Simulation summary

With r2SCAN, we obtain for cubic manganese gallium hydride (MnGaH₃) in Pm3̄m, cubic a root mean square Fermi velocity of 8.07 10⁵ m/s and a difference in squared plasma frequency (majority spin minus minority spin) of 1.2 eV².

Calculations on monoclinic KH₂ClF₆ in C2/m, monoclinic with HSE06 yield a mean atomic volume of 18.2 A^3/atom.

With r2SCAN, we obtain for rhombohedral BiSbSeS₂ in R3m, rhombohedral an ε∞ (r2SCAN) of 14.88.

Calculations on cubic lithium magnesium arsenide (LiMgAs) in F4̄3m, cubic with r2SCAN yield a density of 3.01 g/cm3, a signed distance to the hull of all other phases (positive above) of -88 meV per atom and a cohesive energy of 2.95 eV/atom.

Calculations on trigonal KAlMo₂O₈ (potassium aluminum molybdate) in P3̄m1, trigonal with evGW0 from r2SCAN yield a minimum direct band gap (evGW0) of 7.25 eV.

Calculations on tetragonal strontium palladium silicide (SrPdSi₃) in I4mm, tetragonal with isotropic Eliashberg theory in PBEsol yield a superconducting critical temperature Tc from the isotropic Eliashberg equations of 1.3 K.

Calculations on cubic barium gold antimonide (Ba₂AuSb) in Fm3̄m, cubic with HSE06, of the electrons alone, at long wavelengths yield a birefringence of 0.000 and a n of 3.820.

With HSE06, we obtain for LaGeSbO6 in P312 a magnetization M of 0.00 Bohr magnetons per atom.